DFT results

[DFT (r2SCAN)] spinel Mg2VO4, lithium atom occupying a vanadium lattice site (Li_V), 1 in 4: substitution energy E_sub = 3.29 eV
[HISS] orthorhombic Y2Ni3TiGe4 in C222: DOS near EF (about ±0.4 eV) = 0.280 states/eV per atom
[DFT (r2SCAN)] rhombohedral PtNi3O6 in R3, neutral platinum antisite on the nickel site (Pt_Ni) (site 1 of 3), 40-atom cell: M_tot per cell = 0.000 Bohr magnetons, largest on-site spin moment = 1.605 Bohr magnetons
[DFT-PBEsol] monoclinic Ra2CaBi2 in Cc, cesium atom occupying a radium lattice site (Cs_Ra) (5-fold site), 1 in 12: substitution energy E_sub = 1.50 eV